- amorphous Ga-Zn-O with Ga:Zn = 2:1, O atom (neighbours Zn at 1.92 Å (which has 4 O), Zn at 2.00 Å (4 O), Ga at 2.04 Å (5 O), Ga at 2.05 Å (5 O); 3.74 Å from the defect) at interstitial H (charge -1; as H on metal; nearest metals Ga at 1.5 Å, Ga at 2.6 Å, Ga at 2.8 Å, Ga at 3.1 Å and Zn at 3.1 Å): HSE06 on r2SCAN geometries (remark: such values missed their lab check; a learned potential made the glass; usually not the lowest form at this charge; includes a lasting rearrangement of the glass) ¹⁷O quadrupole coupling constant (C_Q) -2.11 MHz, quadrupolar asymmetry 0.72
- amorphous phase of In-Ga-Zn-O with 1:4:1 cation stoichiometry, O atom (bonded to 2 In and 1 Ga; 3.02 Å from the defect) at an O vacancy holding one H (charge +1; as H on metal; the missing O was bonded to 3 Ga; nearest metals Ga at 1.8 Å, Ga at 2.0 Å, Ga at 2.5 Å, Ga at 3.4 Å and In at 3.6 Å): DFT-r2SCAN (remark: such values missed their lab check; a learned potential made the glass) ¹⁷O quadrupole coupling constant (C_Q) 5.86 MHz, quadrupolar asymmetry 0.60